r²SCAN+U predicts that calcium titanium tungsten oxide (Ca2TiWO6) in P-1, #2 has a formation energy of -3.01 eV per atom.

r²SCAN+rVV10 predicts that Hf3TeCl7 in Cm has a formation energy of -1.86 eV per atom.

r²SCAN+U+rVV10 predicts that sodium manganese chloride (Na2Mn2Cl7) in C2/m, #12 has a formation energy of -1.59 eV per atom.

r²SCAN+rVV10 gives PbN2S2 in P212121, #19 a formation energy of 0.21 eV per atom.

r²SCAN predicts that Ni2In-type SrH2 has a formation energy of -0.62 eV per atom. Measurements on SrH2 (Pnma) find a formation enthalpy of -0.622 eV/atom (298 K).

r²SCAN predicts that intermetallic Fe4Pd3Pt in Pmma, #51 has a formation energy of -0.16 eV per atom.

r²SCAN+U predicts that Na2TiO2F in C2/m, #12 has a formation energy of -2.80 eV per atom.

r²SCAN predicts that palladium bismuth phosphide (Pd6Bi2P) in Fm-3m, #225 has a formation energy of -0.32 eV per atom.

r²SCAN+U+rVV10 predicts that (H3O)Fe(AsF6)2F in Pnma has a formation energy of -2.12 eV per atom.

r²SCAN predicts that intermetallic HfZr2NbZn8 in R3m, #160 has a formation energy of -0.30 eV per atom.

r²SCAN predicts that intermetallic YCu2Sn2 in P4/nmm, #129 has a formation energy of -0.37 eV per atom.

r²SCAN predicts that TlGeSbO6 in P-31c, #163 has a formation energy of -1.44 eV per atom.

r²SCAN gives scandium hafnium tantalum carbide (ScHf2TaC4) in P2/m, #10 a formation energy of -0.94 eV per atom.

r²SCAN predicts that intermetallic Ni3Pt2 in I4/mmm, #139 has a formation energy of -0.02 eV per atom.

r²SCAN predicts that neptunium iridium phosphide (NpIr2P2) in P4/nmm, #129 has a formation energy of -0.99 eV per atom.

r²SCAN gives Sr2MgCu2 in P4/mbm a formation energy of -0.01 eV per atom.

r²SCAN predicts that Fe4GeAs3 in Pm, #6 has a formation energy of -0.05 eV per atom.

r²SCAN predicts that intermetallic Y6PtZn5 in Cmmm, #65 has a formation energy of -0.55 eV per atom.

r²SCAN gives copper telluride (Cu3Te2) in P21/m, #11 a formation energy of -0.06 eV per atom.

r²SCAN predicts that Ti4AlSiN2 in P-6m2 has a formation energy of -1.30 eV per atom.

r²SCAN+U gives ordered Ba0.2Sr0.8MoO3 in P4/mmm, #123 a formation energy of -2.61 eV per atom.

r²SCAN+rVV10 gives potassium calcium bismuth chloride (KCa2BiCl8) in P2/m, #10 a formation energy of -2.17 eV per atom.

r²SCAN gives intermetallic YbRhAl in Pnma, #62 a formation energy of -0.86 eV per atom.

r²SCAN gives cobalt rhodium antimonide (Co3RhSb4) in P2/m, #10 a formation energy of -0.14 eV per atom.